At the DFT (r2SCAN) level, K5Pt2Au(HSO3)2(SO3)2Cl4 (P1, triclinic) shows a total magnetic moment per atom of 0.00 μ_B/atom.
According to r2SCAN+U, Li15CuNi4(PO4)8 (P1) has a bulk modulus B of 57 GPa.